vdW-DF2 run on CoNiGeSi in Pmc21, (010) slab, 5.8 Å film finished: electronic density of states near the Fermi level (within about 0.2 eV) = 0.512 states/eV per atom
GGA-PBE run on PtNiSi2, film, in (010) orientation,, about 12 Å thick (on the ordered crystal's own axes), with Co for the outermost Pt finished: electronic density of states near the Fermi level (within about 0.2 eV) = 0.439 states/eV per atom
DFT-LDA run on Ge2NBr in Pmn21, two-dimensional (2D) nanosheet, 2 layers finished: CBM depth below vacuum = 4.61 eV
rVV10 run on BiTeI in P63mc, two-dimensional (2D) nanosheet, 2 layers (remark: doubtful) finished: CBM depth below vacuum = 4.10 eV
GGA-PBEsol run on ordered PbHf0.25Zr0.75O3 in I4mm finished: orientationally averaged effective hole mass (harmonic average) = 0.564 m_0
DFT-LDA run on ordered Hf0.5Zr0.25Ti0.25Si2 in Pm, neutral Zr-on-Hf antisite (site 2 of 2), 24-atom cell finished: mean outward displacement of first-shell atoms from the defect site = 0.008 angstrom, maximum host-atom displacement = 0.010 angstrom
GGA-PBE run on NaCl-type SrSe, neutral vacant Se site, 32-atom cell, Se-rich finished: defect formation energy = 4.58 eV
GGA-PBEsol run on MgAg in R-3m finished: elastic Debye temperature θD = 240.8 K
r²SCAN run on ordered Ta0.75Nb0.25C in P-6m2 finished: lattice parameter a = 3.706 angstrom, lattice parameter c = 8.815 angstrom
PET-OMat-S (machine-learned potential) run on HfCuGe in I4/mmm, (001) surface, 6.7 Å film finished: surface energy σ = 1.53 J/m2
MACE-MPA-0 (machine-learned potential) run on ordered Hf0.25Ti0.75O2 in Immm (remark: doubtful: the cell and its end members may not have kept one structure) finished: energy of mixing ΔE_mix (reference states: TiO2 and HfO2, both in space group P42/mnm) = 16.61 meV per atom
HSE run on ordered In0.5Ga0.5S0.5Se0.5 in R3m, two-dimensional (2D) nanosheet, 1 layer finished: CBM depth below vacuum = 4.11 eV